Computed values

crystal	symmetry	method	remark	K<sub>0</sub> [GPa]	experimental value
PbRu<sub>2</sub>O<sub>6</sub>	#162	PBEsol	-	96	-
SrZnOTe	#36	MACE-MPA-0+D3(BJ) (machine-learned potential)	-	51	-
ScRu<sub>2</sub>Ge<sub>2</sub>	#139	PET-MAD-S 1.6 (machine-learned potential)	-	150	-
LaPt<sub>3</sub>Au	#44	PBEsol	-	154	-
Cu2CoRhAl7	C2	PET-OMat-S (machine-learned potential)	-	115	-
Ru<sub>2</sub>CoNi<sub>2</sub>Al<sub>5</sub>	#99	PBEsol	-	191	-
Ba<sub>2</sub>SrCaP<sub>2</sub>O	#71	SevenNet-0 (machine-learned potential)	-	47	-
MoIr<sub>5</sub>RhGa	#47	PET-MAD-S 1.6 (machine-learned potential)	-	268	-
Y<sub>5</sub>PdIn<sub>4</sub>	#123	PBEsol	-	69	-
Gd3ScCu16Ga4	P-43m	PET-OMat-S (machine-learned potential)	-	103	-
BaIn<sub>2</sub>Ga	#38	PET-OMAD-S (machine-learned potential)	doubtful: the cell is unstable against strain in DFT	38	-
Ca<sub>2</sub>MgAu	#123	PET-OMAD-S (machine-learned potential)	-	35	-
Nb<sub>2</sub>Mn<sub>3</sub>Al	#194	SevenNet-0 (machine-learned potential)	-	183	-
Zr<sub>4</sub>TiZn	#123	MACE-MPA-0 (machine-learned potential)	doubtful: it relaxed to a cell whose proportions differ from the given one's by over 8%	95	-
Cr<sub>2</sub>GaC	#160	PET-OMat-S (machine-learned potential)	-	168	Cr2GaC (MAX phase, P63/mmc): bulk modulus = 188 GPa
CaMg2Hf9N3	P-3m1	SevenNet-0 (machine-learned potential)	-	151	-